At the ωB97M-V/SMD//B3LYP-D4 with 12 explicit outer waters and a learned potential's vibrations level, the aqueous conversion of [TiO(H3SiO4)(OH)2]⁻ (tetrahedral, singlet, ligand bound by 1 O, protonated at O ×3) to [Ti(H3SiO4)(OH)4(H2O)]⁻ (octahedral, singlet, ligand bound by 1 O, protonated at O ×3) (balanced by liquid water; ligand, in any protonation state: silicate) (remark: not checked against measurements; unsure by about 10 kJ/mol) shows a standard Gibbs energy change at 25 °C of 19.0 kJ/mol.
According to DFT (LDA), wurtzite GaN with 8.33% B on the cation sublattice ((0001) film, 0% biaxial strain, one Ga44B4N48 SQS) (remark: the same calculation in HSE06 missed its lab check) has a calculated band gap (counting any defect levels) of 2.34 eV.
According to HSE06-D3(BJ)//r2SCAN+rVV10, the reaction SnCl4 → SnCl3* + Cl* (opening one of the surface's Si-Si bonds) on Cl-terminated Si(100)-(2×1), one Cl per surface dimer atom (cell footprint 1.18 nm²) (remark: not checked against measurements) has a reaction energy (from the separated reactants to the adsorbed products) of 1.17 eV.
According to LAK on r2SCAN geometries, a Zn atom (neighbours O at 1.90, 1.93 and 2.00 Å; nearest metal Zn at 2.94 Å; 2.0 Å from the defect) at an O vacancy (charge +1; the missing O was bonded to 1 Ga and 2 Zn; nearest metals Ga at 1.8 Å, Zn at 2.0 Å, Zn at 2.2 Å, In at 2.9 Å and Ga at 3.4 Å) in amorphous mixed oxide of indium, gallium and zinc in the atomic proportions 5:1:3 (remark: not checked against measurements; a learned potential made the glass; the isotropic part lacks core polarization; this form is never the stable one in HSE06) has an isotropic ⁶⁷Zn hyperfine coupling of 94.0 MHz, a principal ⁶⁷Zn hyperfine value (smallest in size) of 86.0 MHz, a principal ⁶⁷Zn hyperfine value (middle in size) of 89.0 MHz and a principal ⁶⁷Zn hyperfine value (largest in size) of 108 MHz.
At the rev-vdW-DF2 level, the reaction CH3CH* → CH2CH* + H* on Mo(321) (remark: this method missed its lab check) shows an activation barrier from the adsorbed reactant of 0.19 eV.
According to RPBE + Boltzmann transport, Cd3In (Pm-3m) (remark: the same calculation in r2SCAN missed its lab check; the lattice has imaginary phonons at 295 K in one or more functionals) has a phonon-limited resistivity at 295 K of 14.2 μΩ cm, a phonon-limited resistivity at 373 K of 18.0 μΩ cm and a phonon-limited resistivity at 673 K of 32.6 μΩ cm.
According to LAK on r2SCAN geometries, an O atom (bonded to 2 In and 2 Zn; 2.85 Å from the defect) at interstitial H (charge -1; as H on metal; nearest metals Zn at 1.7 Å, In at 1.9 Å, In at 2.8 Å, Zn at 3.0 Å and Zn at 3.2 Å) in amorphous mixed oxide of indium, gallium and zinc in the atomic proportions 3:1:2 (remark: such values missed their lab check; a learned potential made the glass; usually not the lowest form at this charge; includes a lasting rearrangement of the glass) has a quadrupole coupling C_Q of ¹⁷O of 4.09 MHz.
According to r2SCAN+rVV10, polar orthorhombic (Pca21) HfO2 with Cr on 18.8% of the cation sites and compensating vacancies on 4.69% of the O sites (stress-free, one quasi-random Hf26Cr6O61 cell) has a volume per cation site of 32.47 Å³, a mean polar displacement of the anions from their fluorite sites of 0.205 Å and a net spin moment of the cell (from a start with parallel spins) of 18 μB.
According to ωB97M-V//r2SCAN+rVV10, SiMe3(OMe) adsorbed on amorphous SiO2 with 4.1 OH per nm² (coverage 0.69 per nm², intact) (remark: the same calculation in r2SCAN+rVV10 missed its lab check; one small patch, and a learned potential made the glass; the surface is metastable, as it has a lower form) has an adsorption energy (negative if bound) of -1.09 eV.
At the RPBE + dilute-defect thermodynamics with r2SCAN vibrations level, W_Al–Al_i defect pair in Al5W (#182) (lowest-energy configuration found) (remark: not checked against measurements) shows a log10 of the equilibrium concentration per lattice site at 400 °C (stoichiometric crystal) of -38.0, a log10 of the equilibrium concentration per lattice site at 400 °C (0.2 at.% excess Al) of -43.7 and a log10 of the equilibrium concentration per lattice site at 400 °C (0.2 at.% excess W) of -31.0.
At the DFT-r2SCAN level, GaN in the NaCl (B1) structure containing 4.17% zinc and 4.17% zirconium on the metal sites (zero external stress, random alloy modelled by one Ga44Zn2Zr2N48 SQS) (remark: the same calculation in HSE06 missed its lab check) shows a calculated band gap (counting any defect levels) of 0.99 eV.
According to PBE0-D3(BJ), gaseous Al(C2H5)2(hfac) (hfac: hexafluoroacetylacetonate) has a Al-C distance (centre to ligand) of 1.953 Å, a Al-O distance (centre to ligand) of 1.878 Å, an intrinsic atomic orbital charge on the central Al of 1.21 e and a Bader charge on the central Al of 2.40 e.
According to ωB97M-V//ωB97X-D3(BJ), the gas-phase dissociation SiH2(NCMe)⁺ → SiH(NCMe)⁺ + H (NCMe: acetonitrile) (remark: not checked against measurements) has a dissociation energy at 0 K of 2.44 eV.
At the transition-state theory with Eckart tunneling on ωB97M-V//ωB97X-D3(BJ) level, the gas-phase oxidative addition of CH3OH to Co(CO)2(NO) to form CoH(CH3O)(CO)2(NO) (remark: this method missed its lab check on rates; spin-contaminated; may be far slower at low pressure) shows a log10 of the rate constant in cm³ molecule⁻¹ s⁻¹ (100 °C, high-pressure limit) of -33.7, a log10 of the rate constant in cm³ molecule⁻¹ s⁻¹ (200 °C, high-pressure limit) of -29.7, a log10 of the rate constant in cm³ molecule⁻¹ s⁻¹ (300 °C, high-pressure limit) of -27.0 and a log10 of the rate constant in cm³ molecule⁻¹ s⁻¹ (400 °C, high-pressure limit) of -25.1.
According to transition-state theory on rev-vdW-DF2//r2SCAN+rVV10 (no better than guessing on published processes), the initial uptake of HfI4 after the inhibitor acetic acid (100 Pa; a layer with a one-molecule gap in each cell wherever it stays) on bare W(110) as against amorphous SiO2 with 4.1 × 10¹⁴ OH/cm² (10 Pa precursor partial pressure) (remark: this method missed its lab check on sticking probabilities; first steps on ideal surfaces, not a film's selectivity; one patch of a glass that a learned potential made; the limits are for a further step that takes 1 s or no time; the reference surface relaxed to a lower form; the slab has a lower form; this approach missed its lab check on selectivity; uptake on SiO2 may be too high; uptake on W(110) is rough) has a lower limit of log10 of the uptake rate on W(110) over that on SiO2 (150 °C) of -32.8 and a upper limit of log10 of the uptake rate on W(110) over that on SiO2 (150 °C) of -21.3.
According to rev-vdW-DF2, the reaction SiBr3N(CH3)2* → N(CH3)2* + SiBr3* on Si-terminated tetragonal MoSi2(112) (remark: this method missed its lab check; only an estimate, as no saddle converged) has an activation barrier from the adsorbed reactant of 0.89 eV and an energy of the transition state relative to the gas-phase reactant of -0.14 eV.
According to ωB97M-V//ωB97X-D3(BJ), the gas-phase ion-pair formation e⁻ + OCH2CF3 → CF3⁻ + HCHO⁺ + e⁻ (parent molecule: 2,2,2-trifluoroethoxyl radical) (remark: not checked against measurements) has a thermochemical threshold energy at 0 K of 9.81 eV.
At the rev-vdW-DF2 on r2SCAN+rVV10 geometries level, one Bi atom on a substrate-free 1H-MoS2 single layer with an isolated S vacancy in the upper atomic plane of S (remark: the same calculation in r2SCAN+rVV10 missed its lab check) shows a binding energy (at its deepest site, against the free atom, positive if bound) of 3.12 eV, an energy relative to the free atom (at the transition state for passing through) of 5.08 eV, an energy relative to an adatom on the pristine sheet (at its deepest site) of -2.72 eV and an energy relative to an adatom on the pristine sheet (at the transition state for passing through) of 5.48 eV.
According to RPBE//r2SCAN+rVV10, the removal of one surface atom as AlCl3(g) on reorganized amorphous Al2O3 surface with OH termination after HCl adsorption to a coverage of 5.4 nm⁻² (simulation cell with a 1.11 nm² cross-section parallel to the surface) (remark: not checked against measurements; a rebuilt layer, which a real surface needn't reach; an upper bound; one patch of a glass that a learned potential made) has a removal energy (at the easiest site found, with any ligands taken from the surface) of 1.36 eV.
At the DFT-r2SCAN level, an O atom (bonded to 2 In and 1 Zn; 3.26 Å from the defect) at interstitial H (charge -1; as a hydroxyl; nearest metals In at 2.5 Å, In at 2.6 Å, Zn at 2.6 Å, Zn at 2.8 Å and In at 2.9 Å) in amorphous mixed oxide of indium, gallium and zinc in the atomic proportions 1:1:2 (remark: not checked against measurements; a learned potential made the glass; metals trap two of the electrons, and in HSE06 such forms are almost never as stable as charge +1; without the cell's charged background, about 0.2 eV higher per unit of positive charge; with the core hole its sign may differ) shows an initial-state O 1s binding-energy shift (relative to its element's mean in the defect-free film) of -0.63 eV and an initial-state O 1s binding-energy shift (relative to the same atom without the defect) of -0.23 eV.
At the r2SCAN+rVV10 level, Li/Nb co-substituted wurtzite GaN with cation-site fractions of 12.5% Li and 12.5% Nb (zero external stress, random alloy modelled by one Ga36Li6Nb6N48 SQS) (remark: not checked against measurements) shows a lattice constant a of 3.246 Å and a lattice constant c of 5.093 Å.
According to PBEsol + Boltzmann transport, the (100) surface of fcc iridium covered by an ordered hydrogen overlayer of one atom per primitive surface cell (p(1×1) cell) (remark: the same calculation in r2SCAN missed its lab check; the layer's order was imposed; the layer has no moiré or disorder to scatter from) has a diffuseness 1 - p of electron scattering (share of drift momentum lost, 0 if specular) of 0.228 and an added resistivity times thickness per surface of a thick film of 1.67 μΩ cm nm.
At the DD-PBE0 on HSE06 geometries level, the O vacancy (VO) in A-La2O3 (charge -1, spin 1/2, on the O site with 6 La at a mean 2.73 Å, about C3v symmetry, nucleus: La with 7 O at 2.31 to 2.75 Å, 3.98 Å from the atom with the most spin, mean of 3 alike) (remark: hardly checked against measurements for such a metal; this charge is never the stable one; the defect's images may have set the spin's place; the orbital term is left out, and may be large; the isotropic part lacks core polarization) shows an isotropic ¹³⁹La hyperfine coupling a of 14.1 MHz and an axial ¹³⁹La hyperfine coupling b (A∥ = a + 2b) of 0.30 MHz.
According to r2SCAN+rVV10, GeMe4 adsorbed on bare Cu(111) (coverage 1.14 per nm², intact) has a net Bader charge on the adsorbate of -0.04 e and a work function change on adsorption of -0.46 eV.